DFT results

We ran DFT-PBEsol on the band of the Al-O stretch of OH bonded to Al (one mode per cell) at the reacting site before the step O-H* + SiMe3(NMe2) → O-SiMe3* + HNMe2 on hydroxylated (1-102) face of α-Al2O3 with 4.1 singly coordinated and 4.1 multiply coordinated OH groups per nm² (1.2 nm² cell) (remark: such values missed their lab check in r2SCAN+rVV10) and found that its harmonic vibrational frequency is 639 cm-1. When the band of the bend of OH bonded to two Hf (mixed with the skeletal bend at Mo bonded to five F and two O; symmetric Mo-F stretch of F bonded to Hf and Mo; the lower in wavenumber of 2 such; one mode per cell) at the reacting site before the step O-MoF5* + H2O → O-MoF4(OH)* + HF (earlier: MoF6 binds at O-H and loses F as HF) on (-111) facet of monoclinic HfO2 hydroxylated to 2.3 terminal and 2.3 bridging OH sites per nm² (1.3 nm² cell) is calculated with rev-vdW-DF2 (remark: such values missed their lab check in r2SCAN+rVV10; other bonds also changed, which the equation doesn't show; less sure, as it couples to atoms that were held), the harmonic vibrational frequency is 345 cm-1. When a gain peak (mostly the Ge-H stretch of GeH bonded to three Ge) in the infrared difference spectrum (after less before, reacting groups only, field normal to the surface, 20 cm-1 line width) of the step B2H6(g) → BH3* + BH3(g) (at two bonded surface atoms (bare Ge and bare Ge)) on otherwise H-saturated Ge(110) surface (1.4 nm² cell) is calculated with r2SCAN+rVV10 (remark: the product may have lower forms), the harmonic vibrational frequency is 2070 cm-1. We ran DFT-PBEsol on the band of the antisymmetric N-H stretch of NH2 bonded to Si (the higher in wavenumber of 2 such; one mode per cell) at the reacting site before the step N-H* + SiMe3(NMe2) → N-SiMe3* + HNMe2 on amorphous Si3N4 with 4.3 NH2 and 4.3 NH per nm² (1.2 nm² cell) (remark: such values missed their lab check in r2SCAN+rVV10; one small patch, and a learned potential made the glass) and found that its harmonic vibrational frequency is 3508 cm-1. When the (N_As + Zn_Ga) complex in cubic GaAs (charge -1, C3v symmetry, local vibrational mode: the 2nd highest of 2) is calculated with PBEsol at r2SCAN's lattice, the harmonic mode frequency ω (64-site supercell, Brillouin zone sampled at one point) is 422 cm-1. We ran r2SCAN+rVV10 on a loss peak (mostly the O-H stretch of hydrogen-bonded OH bonded to Si; the lower in wavenumber of 2 such) in the infrared difference spectrum (after less before, reacting groups only, field normal to the surface, 20 cm-1 line width) of the step Hf-O-H* + TiCl4 → Hf-O-TiCl3* + HCl (earlier: HfCl4 binds at O-H and loses Cl as HCl, then H2O replaces the grafted group's Cl with OH, releasing HCl (three times)) on α-cristobalite SiO2(101) with a single-silanol density of 4.9 nm⁻² (1.6 nm² cell) (remark: such values missed their lab check in r2SCAN+rVV10; the product may have lower forms) and found that its harmonic vibrational frequency is 3331 cm-1. When the (P_In + P_In) complex in zinc blende InP (F-43m) (charge +2, Cs symmetry, local vibrational mode: the 3rd highest of 12 found about its light atoms) is calculated with DFT-r2SCAN (remark: the defect has a further local mode, which wasn't calculated; further local modes may be missing; may depend on the cell's size and k-points), the harmonic frequency is 380 cm-1. When the (Al_Hf + C_O) complex in ordered Hf0.5Zr0.5O2 (Pc) (polar orthorhombic phase, Hf and Zr in alternate (001) planes, charge 0, at a 3-fold site of O, C1 symmetry, local vibrational mode: the highest of 2, shared by the defect's C and Al) is calculated with HSE06 at r2SCAN's lattice (remark: its lab check passed, but had no case like this), the harmonic frequency is 878 cm-1.